Calculated properties

| crystal | space group | theory | cell volume per atom [A^3/atom] |
|---|---|---|---|
| Ba7 Fe5 Ge2 O20 | R-3m, rhombohedral | r2SCAN+U | 13.9 |
| Hf1 Ti2 Zn3 | P-3m1, trigonal | r2SCAN meta-GGA | 16.1 |
| Mg2Rh3Si | Cmmm | r2SCAN meta-GGA | 13.8 |
| Ca3 Mg2 Rh1 | C2/c, monoclinic | r2SCAN meta-GGA | 27.2 |